Computed values

r²SCAN+rVV10 predicts that a surface W atom (bonded to 10 W, and to Ti and I of the adsorbate; level with the adsorbate-free surface's top heavy atom; one of 4 alike) beside reacted TiI4 (split into I3Ti (on W) and I (on W)) on clean (110) surface of tungsten (adsorption density 0.88 nm⁻²) (remark: other products may be lower) has a shortest W-W bond distance of 2.69 angstrom, a max. W-W bond distance of 3.21 angstrom, a substrate–adsorbate bond distance d(W–Ti) of 2.64 angstrom and a substrate–adsorbate bond distance d(W–I) of 2.88 angstrom.